Calculated properties

Formula	Space group	Method	V/N [Å3/atom]
Ta$_4$C$_2$SeS$_3$	Pm, monoclinic	HSE06+D3(BJ)	15.3